BaCaAl4Ga4 in Cmmm by DFT-PBE (remark: doubtful) → energy relative to the composition-weighted average of BaCaAl₈ and BaCaGa₈ in their Cmmm forms -30.52 meV per atom